{"compound": "near-interfacial O_i defect in an a-ZrO2/a-Al2O3 stack", "system": "in amorphous Al2O3, 5.5 Å away from interface 1, relaxed coordination 2 × Al + 1 × O in charge state 0 and 4 × Al in charge state -2", "method": "hybrid DFT (HSE06)", "remark": "one site in one model; a metastable level; includes a wider rearrangement of the stack; this method missed its lab check", "(-1/-2) charge transition level above the VBM of amorphous ZrO2 [eV]": 1.78, "trap depth below the conduction band of amorphous ZrO2, -1/-2 transition [eV]": 3.29, "(-1/-2) charge transition level above the VBM of amorphous Al2O3 [eV]": 1.64, "trap depth below the conduction band of amorphous Al2O3, -1/-2 transition [eV]": 3.80}